Simulation summary

The Mo_Zn defect in Se1 Zn1 was studied in HSE06 hybrid DFT, where its d_NN(Mo–Se) at q = +2 equals 2.44 Å and its displacement of Mo from the lattice site in charge state +2 equals 0.07 Å.